DFT results

the gas-phase protonolysis TS for WO2Cl2 + CH3OH → WO2(CH3O)Cl + HCl (along the singlet reaction coordinate) was studied in ωB97X-D3(BJ), where its r_W–Cl (breaking bond) equals 2.74 Å, its Mayer bond order of the breaking W–Cl bond equals 0.39, its r_H–O (breaking bond) equals 1.32 Å, its Mayer bond order of the breaking H–O bond equals 0.28, its W-O distance (forming bond) equals 1.98 Å and its BO_Mayer(W–O) of the forming bond equals 0.75.
Within ωB97X-D3(BJ), the WCl4···SiCl4 product complex formed by gas-phase abstraction from WCl5 by SiCl3 (triplet state) is found to have a W–Cl separation for the bond that undergoes scission in the reaction of 2.72 Å, a Mayer bond order of the W–Cl bond broken in the reaction of 0.26, a Si–Cl separation for the bond created by the reaction of 2.07 Å and a silicon-chlorine bond order from Mayer analysis for the bond that the reaction forms of 1.06.
Within PBE0-D3(BJ), gaseous WCl(OiPr)5 is found to have a central-atom-to-ligand W-Cl distance of 2.466 Å, a shortest W-O distance, centre to ligand of 1.865 Å, a longest W–O coordination distance at the W center of 1.885 Å, an IAO atomic charge at the W center of 1.92 e and a QTAIM charge on the central W of 3.15 e.
the WO(C2H5)Cl3···Al(C2H5)2Cl product complex formed by gas-phase ligand exchange between WOCl4 and Al(C2H5)3 (2S+1 = 1) was studied in ωB97X-D3(BJ), where its W–Cl separation for the bond that undergoes scission in the reaction equals 2.66 Å, its Mayer bond order of the W–Cl bond broken in the reaction equals 0.45, its Al–C separation for the bond that undergoes scission in the reaction equals 3.51 Å, its Mayer bond order of the Al–C bond broken in the reaction equals 0.00, its W–C separation for the bond created by the reaction equals 2.12 Å and its tungsten-carbon bond order from Mayer analysis for the bond that the reaction forms equals 1.09.
the gas-phase pre-insertion complex of WOCl4 and SiF2 leading to WO(SiClF2)Cl3 (2S+1 = 1) was studied in ωB97X-D3(BJ), where its W–Cl separation for the bond that undergoes scission in the reaction equals 2.40 Å, its Mayer bond order of the W–Cl bond broken in the reaction equals 0.77, its W–Si separation for the bond created by the reaction equals 3.45 Å, its tungsten-silicon bond order from Mayer analysis for the bond that the reaction forms equals 0.03, its Si–Cl separation for the bond created by the reaction equals 2.61 Å and its silicon-chlorine bond order from Mayer analysis for the bond that the reaction forms equals 0.37.
gaseous WClBr4⁺ (singlet, cation of: tetrabromochlorotungsten) was studied in ωB97X-D3(BJ), where its distance between W and Cl equals 2.241 Å, its center-to-ligand d_min(W–Br) equals 2.341 Å, its longest center-to-ligand W–Br distance equals 2.374 Å, its minimum bond angle θ(Br–W–Br) equals 90 degrees, its maximum Br-W-Br angle equals 120 degrees and its θ_min(Br–W–Cl) equals 89 degrees.
Within ωB97X-D3(BJ), the gas-phase reaction WCl5 + cyclo[OSiH2OSiH2] → W(OSiH2OSiH2Cl)Cl4 (second reactant: a molecular model of a siloxane ring of two Si; surface modeled: silica) is found to have a W···Cl distance for the cleaved bond in the product of 5.42 Å, a Mayer's bond order for the ruptured tungsten-chlorine bond in the reaction product of 0.00, a product W-O bond length (bond formed by the reaction) of 1.80 Å, a Mayer bond order of the new W-O bond in the product of 1.25, a product Si-Cl bond length (bond formed by the reaction) of 2.04 Å and a Mayer bond order of the new Si-Cl bond in the product of 1.16.
Within ωB97X-V, an intermediate in the gas-phase ligand-exchange reaction WCl5 + AlH3 → WHCl4 + AlH2Cl (doublet, with both the old and the new bonds, off the path) is found to have a W–Cl separation for the bond that undergoes scission in the reaction of 2.54 Å, a Mayer bond order of the W–Cl bond broken in the reaction of 0.51, an Al–H separation for the bond that undergoes scission in the reaction of 1.78 Å, a Mayer bond order of the Al–H bond broken in the reaction of 0.36, a W–H separation for the bond created by the reaction of 1.85 Å and a tungsten-hydrogen bond order from Mayer analysis for the bond that the reaction forms of 0.54.
gaseous WCl5(AsH3)⁻ (triplet, anion of: (arsine)pentachlorotungsten) was studied in ωB97X-D3(BJ), where its r(W-Cl) (center to ligand) equals 2.362 Å, its distance between W and As equals 2.569 Å, its θ_min(As–W–Cl) equals 83 degrees, its widest As–W–Cl angle equals 177 degrees, its minimum bond angle θ(Cl–W–Cl) equals 89 degrees and its maximum Cl-W-Cl angle equals 172 degrees.
Within ωB97X-D3(BJ), the WCl5 + cyclo-(OSiH2OSiH2) → W(OSiH2OSiH2Cl)Cl4 transition state (gas phase) (doublet path; second reactant: a molecular model of a siloxane ring of two Si; surface modeled: silica) is found to have a r_W–Cl (breaking bond) of 2.50 Å, a Mayer bond order of the breaking W–Cl bond of 0.53, a r_Si–O (breaking bond) of 1.94 Å, a Mayer bond order of the breaking Si–O bond of 0.53, a W-O distance (forming bond) of 1.97 Å and a BO_Mayer(W–O) of the forming bond of 0.66.
Within ωB97X-D3(BJ), an intermediate in the gas-phase ligand-exchange reaction WOCl4 + AlH3 → WH(O)Cl3 + AlH2Cl (singlet, both breaking and forming bonds present) is found to have a W–Cl separation for the bond that undergoes scission in the reaction of 2.49 Å, a Mayer bond order of the W–Cl bond broken in the reaction of 0.57, an Al–H separation for the bond that undergoes scission in the reaction of 1.67 Å, a Mayer bond order of the Al–H bond broken in the reaction of 0.50, a W–H separation for the bond created by the reaction of 1.99 Å and a tungsten-hydrogen bond order from Mayer analysis for the bond that the reaction forms of 0.39.